DFT results

* VRh (P4/mmm): HSE06 hybrid DFT (remark: without LO-TO splitting) top zone-centre optical mode 270 1/cm
* AgCu<sub>2</sub>I<sub>4</sub> (P-42m), -1.2% (001) biaxial strain: HSE06 hybrid DFT calculated band-gap energy 0.00 eV
* Pb<sub>3</sub>ZnSe<sub>3</sub>Te (R3m): HSEsol atomic volume 27.1 Å³/atom
* HfTa<sub>3</sub>Cr<sub>8</sub> (P-4m2): GGA-PBEsol (remark: without LO-TO splitting) top zone-centre optical mode 412 1/cm
* VInO<sub>2</sub> (R-3m): GGA-PBEsol (remark: without LO-TO splitting) top zone-centre optical mode 497 1/cm
* LaYV<sub>2</sub>O<sub>8</sub> (I-4): SOGGA m<sub>e</sub>* 1.98 m_0
* Rb<sub>2</sub>SiCl<sub>6</sub> (Fm-3m): GGA-PBEsol calculated smallest direct gap 3.127 eV
* Ag<sub>2</sub>In (R3m): HSE06 hybrid DFT calculated band-gap energy 0.00 eV
* Nb<sub>2</sub>CuSn (P4/mmm): LAK atomic volume 18.2 Å³/atom
* Mg<sub>3</sub>Be<sub>3</sub>Se<sub>4</sub>Te<sub>2</sub> (P3m1): GGA-PBEsol compression modulus 53 GPa
* 1T-HfSe<sub>2</sub> (P-3m1): r2SCAN+rVV10 atomic volume 25.2 Å³/atom
* AsBi3P2 (Cm): MACE-MPA-0+D3(BJ) (machine-learned potential) max. Γ phonon freq. (computed cell) 235.1 1/cm
* Cs<sub>2</sub>Sb<sub>2</sub>STe<sub>2</sub>Se (P1): r2SCAN meta-GGA calculated density 4.184 g cm⁻³, mean distance to the closest neighbouring atom 2.856 angstrom, unit-cell edge length a 7.057 angstrom, cell length b 7.353 angstrom, c lattice constant 7.364 angstrom, average Cs-site bond length (5 nearest neighbors) 3.756 angstrom
* ScS (P6<sub>3</sub>/mmc): vdW-DF-C09 N(E) within ~0.4 eV of E<sub>F</sub> 0.614 states/eV per atom
* B<sub>2</sub>NP (Pmc2<sub>1</sub>), +3.6% (001) biaxial strain: GFN1-xTB (tight binding) calculated band-gap energy 2.04 eV
* RuRh<sub>2</sub>In (Fm-3m): PBEsol+SOC magnetic moment per atom 0.76 μB/atom
* MgNiAgIn (F-43m): r2SCAN meta-GGA calculated density 7.691 g cm⁻³, mean distance to the closest neighbouring atom 2.778 angstrom, unit-cell edge length a 6.415 angstrom, average Ni-site bond length (8 nearest neighbors) 2.778 angstrom
* Y<sub>2</sub>ScInN<sub>4</sub> (Pmmm), under an applied pressure of 10 GPa: DD-RSH-CAM calculated band-gap energy 1.73 eV
* NbMo<sub>3</sub>V<sub>8</sub> (P-4m2): r2SCAN meta-GGA atomic volume 14.4 Å³/atom
* MgSnO<sub>3</sub> (P2<sub>1</sub>/m): GW (G₀W₀@HSE06) calculated band-gap energy 5.04 eV; vs observed: MgSnO3 (phase not stated): optical gap = 3.38 eV (film, direct allowed, spray-deposited from 1:1 Mg:Sn solution, annealed at 500 C, Tauc plot)
* MnCo<sub>2</sub>Pb (Fm-3m): GGA-PBEsol compression modulus 173 GPa
* MgZnO2 (P-6m2), at 1.5 GPa: WC atomic volume 11.1 Å³/atom
* Y<sub>2</sub>PSb (P4/mmm): GGA-PBEsol (remark: without LO-TO splitting) top zone-centre optical mode 222 1/cm
* VRh<sub>3</sub> (Pm-3m): PET-OMAD-S (machine-learned potential) compression modulus 267 GPa
* Rb2K2Ag2AsP (Pm): DFT-LDA atomic volume 28.0 Å³/atom
* MgSnF<sub>6</sub> (P312): PET-MAD-S 1.6 (machine-learned potential) (remark: without LO-TO splitting) top zone-centre optical mode 600 1/cm
* WFeCoSi (F-43m): optB88-vdW N(E) within ~0.2 eV of E<sub>F</sub> 1.025 states/eV per atom, mean carrier speed at the Fermi energy 2.324 10⁵ m/s, spin polarisation of the electronic states near the Fermi level -20.69 %, largest atomic spin magnetic moment 1.286 Bohr magnetons
* Cs4AuHCl2 (P2/m): HSE06 hybrid DFT calculated smallest direct gap 3.344 eV
* orthorhombic CuGeO<sub>3</sub> (Pmma): LDA+U (remark: not the ground state) magnetic moment per atom 0.20 μB/atom
* Cd2HgZnTe4 (Amm2): PET-OMAD-S (machine-learned potential) lowest zone-center optical phonon frequency (negative if imaginary) 17.22 1/cm, orientation-averaged phonon thermal conductivity at 300 K 1.455 W m⁻¹ K⁻¹, mean phonon thermal conductivity κ<sub>ph</sub> at 300 K, excluding phonon-isotope scattering 1.466 W m⁻¹ K⁻¹
* Mg<sub>2</sub>In (Pmmn): mBEEF N(E) within ~0.2 eV of E<sub>F</sub> 0.364 states/eV per atom
* Cs2NaLuI6 (Fm-3m): N12 atomic volume 45.1 Å³/atom